With MACE-MPA-0 (machine-learned potential), we obtain for CaCu2P2 (space group P4/nmm, tetragonal) (remark: without LO-TO splitting) a top zone-centre optical mode of 308 cm-1.
Calculations on Cr2Rh5 (001) (space group C2/c, monoclinic) (16.9-Å-thick slab) with r²SCAN (remark: doubtful) yield an electron work function of 4.33 eV.
Calculations on chromium-site niobium (Nb_Cr) in V7Cr (space group I4/mmm, tetragonal) (1 out of 4) with LDA (VWN) yield an electronic density of states near the Fermi level (within about 0.4 eV) of 1.553 states/eV per atom.
Calculations on CsCl-type CaHg (110) (space group Pm-3m, cubic) (7.9-Å-thick slab) with r²SCAN yield a surface energy σ of 0.67 J m-2.
With r2SCAN+D4, we obtain for a neutral nitrogen monovacancy (VN) in BaLaNO (space group Pmc21, orthorhombic) (32-atom supercell) a total magnetic moment per cell of 1 μ_B and a highest spin moment of any atom of 0.027 μ_B.
With HISS, we obtain for As substituting for S (next to 1 Hf and 2 Sn) in Hf2NbSnS8 (space group P2/m) (1 in 16) an electronic density of states near the Fermi level (within about 0.4 eV) of 0.108 states/eV per atom.
Calculations on WPd12Sn3 (space group P4/mmm, tetragonal) with GGA-PBEsol yield a second-order elastic constant C33 of 261.9 GPa, a second-order elastic constant C44 of 82.88 GPa and a polycrystalline Poisson's ratio ν (Hill average) of 0.329.
With HSE06, we obtain for SrCaPb4Sn2Te8 (space group I4/mmm, tetragonal) an excess enthalpy over a mechanical mixture of P4/mmm SrPb2SnTe4 and P4/mmm CaPb2SnTe4 of 0.728 meV atom⁻¹.